r²SCAN+rVV10 predicts that the reaction 1/2 H2(g) → H(surface) on initially bare Au(100), after adsorbing 8.9 H per nm² (1.34 nm² cell) (remark: this method missed its lab check) has a mean reaction energy (from zero up to this coverage) of 0.03 eV and a mean reaction energy (from 5.9 per nm² up to this coverage) of 0.11 eV. r²SCAN-D4//rev-vdW-DF2 predicts that solid Ti(C10H18N2P)3 (C10H18N2P has SMILES CC(C)(C)c1n[n-]c(C(C)(C)C)p1) (type: molecular crystal, space group: P$\bar{1}$, Z (primitive): 2, model: ordered (actual crystal disordered)) (remark: the same calculation in rev-vdW-DF2 missed its lab check on differences between like compounds) has a static sublimation energy (no vibrations) of 151.0 kJ/mol, a sublimation enthalpy at 298 K (estimated as the static energy minus 2RT) of 146.0 kJ/mol and a D4 dispersion part of the static sublimation energy of 112.7 kJ/mol. HISS predicts that H_O (one H on an O site) in amorphous In-Sn-Zn oxide with In:Sn:Zn = 3:1:2 (remark: a learned potential made the glass; not checked against measurements; only 6 of 12 sites gave a value; in r2SCAN it would probably ionise first at some sites) has a standard deviation over sites of the lowest single-hop barrier (charge +1, H moves among the metals) of 0.60 eV. r²SCAN on r²SCAN+rVV10 geometries gives a surface O atom (bonded to 2 H and Ta; donating an H bond to Br; 2.0 Å below the adsorbate-free surface's top heavy atom) beside reacted HBr (split into Br (on Ta) and H (on O)) on Ta$_2$O$_5$ (amorphous, 4.7 surface OH per nm²) (adsorbed at an areal density of 0.79/nm²) (remark: one small patch, and a learned potential made the glass; the surface is metastable, as it has a lower form; other products may be lower) a Bader charge of O (ground state) of -1.29 e and a Bader charge of O (with the core hole, counting its charge) of -1.05 e. r²SCAN on HSE06 geometries gives a germanium–nitrogen defect pair (Ge$_{\mathrm{Ga}}$–N$_{\mathrm{O}}$) in monoclinic Ga$_2$O$_3$ (charge +1, spin 1/2, on the Ga site with 4 O at a mean 1.84 Å and the O site with 3 Ga at a mean 1.87 Å, about C1 symmetry, nucleus: Ga with 4 O at 1.83 to 1.86 Å, 3.42 Å from the atom with the most spin) (remark: the isotropic part lacks core polarization; in a test radical the isotropic part was over 25% off the all-electron value) an isotropic ⁶⁹Ga hyperfine coupling a of -9.49 MHz and an axial ⁶⁹Ga hyperfine coupling b (A∥ = a + 2b) of 0.44 MHz. r²SCAN predicts that H interstitial in amorphous In-Hf-O (In:Hf = 5:1) (realization no. 1 of the 155-atom cell) (remark: a learned potential made the glass; not checked against measurements; the RPA puts such levels lower in energy) has a transition level below conduction band (+1/-1, between each charge's most stable site, counting only the hydride at -1) of -1.20 eV and a transition level below conduction band (+1/-1, between each charge's most stable site) of -0.82 eV. r²SCAN molecular dynamics predicts that one impact of a neutral 35 eV Ar atom on reconstructed, unterminated β-Si$_3$N$_4$(0001) slab (target at 0 K, bombarded at normal incidence, line of incidence 1.78 Å from N (0.8 Å below the surface) and 0.46 Å from Si (1.9 Å below), depth zero at the highest host atom, negative on the vacuum side) (remark: one trajectory, not a mean) has a gain in potential energy (at 172.6 fs) of 9.72 eV and a gain in potential energy (at 213.4 fs) of 6.49 eV. RPBE gives an isolated P adatom on Rh(110) (remark: the same calculation in r2SCAN+rVV10 missed its lab check on barriers) a hopping diffusion barrier in the easiest direction of 0.254 eV and a hopping diffusion barrier in the second easiest direction of 0.999 eV. r²SCAN on r²SCAN+rVV10 geometries gives a surface O atom (bonded to 3 La, and to Al of the adsorbate; 0.7 Å below the adsorbate-free surface's top heavy atom) beside the adsorbed product of the step O-AlMe(OiPr)* + H2O → O-Al(OH)(OiPr)* + CH4 (earlier: AlMe2(OiPr) monomer binds at O-H and loses Me as CH4) on hydroxylated hexagonal La2O3(0001), with 10.0 OH per nm² (coverage 0.83 per nm²) (remark: one of several forms of this termination; the surface is metastable, as it has a lower form; the product may have lower forms; a little less sure, as it converged slowly) a Bader charge of O (with the core hole, counting its charge) of -0.89 e. harmonic transition-state theory on r²SCAN+rVV10//rev-vdW-DF2 gives the reaction Ni(CH2CHCH2)2* + H* → Ni(CH2CHCH2)* + CH3CHCH2* on Ni-terminated δ-Ni2Si(100) (axes b < a < c) precovered with 7.6 H per nm² (surface cell area 1.05 nm²) (remark: the same calculation in rev-vdW-DF2 missed its lab check on clean surfaces' barriers; the layer rearranges into a higher form than its reference, and a lower one may exist; may be too fast, as any rise to the separated fragments isn't counted) a log10 of the forward rate constant in s⁻¹ (200 °C, per site at unit coverages) of 7.4, a log10 of the forward rate constant in s⁻¹ (300 °C, per site at unit coverages) of 8.3 and a log10 of the forward rate constant in s⁻¹ (400 °C, per site at unit coverages) of 8.9. r²SCAN+rVV10 gives the etch step (*Si)SiBr3 + Br2(g) → *SiBr + SiBr4(g) (Br2 breaking the last Si-Si back bond; once the site has reacted with 2 HBr) on Si(100)-(2×1), with one H on each dimer atom (1.18 nm² cell) (remark: may include the relief of strain in an etched pit) a length of the new Si-Br bond in the product of 2.29 Å. PBEsol gives amorphous Ta54Ti36N10 (melt-quenched) (remark: a learned potential made the glass) a typical distance from N to the nearest N of 3.66 Å, a typical distance from N to the nearest Ti of 2.04 Å, a typical distance from N to the nearest Ta of 2.11 Å, a typical distance from Ti to the nearest Ti of 2.73 Å, a typical distance from Ti to the nearest Ta of 2.70 Å and a typical distance from Ta to the nearest Ta of 2.74 Å.